* La4Sn3 (space group I-43d): r²SCAN+rVV10 formation energy -0.94 eV per atom
* CaSi6N8 (space group Imm2, orthorhombic): AFQMC on cohesion (with the RPA's size correction) cohesive energy by AFQMC 5.86 eV per atom, share of the cohesive energy that comes from correlation 36.7 %